Calculated properties

TaN (P-62m), holes by r²SCAN+SOC (remark: The undoped crystal's own electrons and holes change the coefficient by 10 μV/K or more up to 10²⁰ per cm³ at 300 K, up to 10²¹ at 600 K and up to 10²¹ at 900 K, and the second set's often at heavier doping and lower temperature too. Those values, of which some even have their sign reversed, hang on the overlap, and on giving electrons and holes the same relaxation time. r2SCAN can close a real gap. HSE06 gives these bands no gap) => Seebeck coefficient α for a doping density of 1e+18/cm³ at 600 K -2 μV K⁻¹, Seebeck coefficient α for a doping density of 1e+19/cm³ at 600 K -2 μV K⁻¹, Seebeck coefficient α for a doping density of 1e+20/cm³ at 600 K -2 μV K⁻¹, Seebeck coefficient α for a doping density of 1e+21/cm³ at 600 K 0 μV K⁻¹